DFT results

ordered Ta₀.₅Nb₀.₅ (space group Cmmm), (010) slab, 18.5 Å film by r2SCAN → surface energy σ 2.4 J/m^2
TiPtSi (space group Pnma), (010) surface, 7.6 Å film by PBE → surface energy σ 2.2 J/m^2
AlCuCo₂ (space group C2/c), (001) slab, 8.3 Å film by MACE-MPA-0 (machine-learned potential) → surface energy σ 1.5 J/m^2
Sn₈AuPd (space group C222), (100) slab, 9.9 Å film by PET-OMat-S (machine-learned potential) → surface energy σ 0.5 J/m^2
dhcp Al (space group P63/mmc), (0001) surface, 7.1 Å film by PBE → surface energy σ 0.8 J/m^2; vs measured: Al (Fm-3m): mean surface energy = 0.98 J/m²
Zn2SSe (space group Cm), (010) surface, 9.7 Å film by PBEsol → surface energy σ 0.5 J/m^2
ordered Ga₀.₂Al₀.₈P (space group R3m), (112̄0) slab, 5.8 Å film by PET-OMAD-S (machine-learned potential) → surface energy σ 1.0 J/m^2
AlNiRuTi (space group P4mm), (110) slab, 10.7 Å film by r2SCAN (remark: doubtful: it includes the strain energy of another functional's geometry) → surface energy σ 2.0 J/m^2
TiGeSi (space group Imm2), (010) slab, 7.0 Å film by LDA (remark: doubtful: it includes the strain energy of another functional's geometry) → surface energy σ 1.9 J/m^2
magnesium oxide (space group Fm3̄m), (001) slab, 4.2 Å film by PBEsol → surface energy σ 1.0 J/m^2; vs measured: surface energy = 1.2 J/m² ((001) face, extrapolated to 0 K)
In₃P₂As (space group P3m1), (112̄0) slab, 4.3 Å film by PBE → surface energy σ 0.4 J/m^2
FeB-type TiSi (space group Pnma), (001) surface, 5.0 Å film by PBE → surface energy σ 2.4 J/m^2
Si₅C (space group P3m1), (112̄0) slab, 5.4 Å film by PET-OMAD-S (machine-learned potential) → surface energy σ 1.0 J/m^2
W4Mo (space group Fmmm), (010) surface, 6.7 Å film by PBE → surface energy σ 3.3 J/m^2
HfO2 (space group P42/nmc), (100) surface, 5.4 Å film by PET-OMat-S (machine-learned potential) → surface energy σ 1.8 J/m^2
ordered Ge₀.₅Si₀.₅O₂ (space group Pmn2₁), (100) slab, 5.5 Å film by PBEsol (remark: doubtful: it includes the strain energy of another functional's geometry) → surface energy σ 1.2 J/m^2
K₂Sb₂HfS₆ (space group P3̄), (101̄0) slab, 17.6 Å film by PBEsol → surface energy σ 0.4 J/m^2
Ca₂SrF₆ (space group I4/mmm), (100) slab, 3.9 Å film by PBE+D3(BJ) (remark: doubtful: it includes the strain energy of another functional's geometry) → surface energy σ 0.7 J/m^2
C54 TiGe2 (space group Fddd), (100) surface, 6.3 Å film by PBE (remark: doubtful: it includes the strain energy of another functional's geometry) → surface energy σ 1.5 J/m^2
PtCoSi₂ (space group P2₁), (001) slab, 9.6 Å film by PBE → surface energy σ 1.1 J/m^2
NiCrTe₂ (space group Imm2), (010) slab, 5.7 Å film by SevenNet-l3i5 (machine-learned potential) → surface energy σ 0.7 J/m^2
ScInN2 (space group R-3m), (11-20) surface, 6.5 Å film by PET-OMAD-S (machine-learned potential) → surface energy σ 2.0 J/m^2
Ag₃CsS₂ (space group C2/m), (100) slab, 7.3 Å film by MACE-MPA-0 (machine-learned potential) → surface energy σ 0.4 J/m^2
ZrS2 (space group P21/c), (001) surface, 12.4 Å film by r2SCAN (remark: doubtful: it includes the strain energy of another functional's geometry) → surface energy σ 0.9 J/m^2